Formula & Case & Functional & Interatomic Cl-Pb distance in the activated complex (bond made by the reaction) [Å] & Interatomic Si-F distance in the activated complex (bond made by the reaction) [Å] & Si-Cl separation at the saddle point (bond broken in the reaction) [Å] & F-Pb separation at the saddle point (bond broken in the reaction) [Å] & Lower bound on the imaginary frequency of the first-order saddle point [cm^-1] \\
\hline
(111) crystal plane of beta-phase PbF$_{2}$, as a surface & ligand transfer F* + SiHCl(CH3)2 → Cl* + SiHF(CH3)2, which hands Cl to a top Pb atom (originally bonded to 7 F), 1.35 nm^2 surface supercell & r²SCAN+rVV10 & 2.93 & 1.81 & 2.29 & 2.74 & 72 \\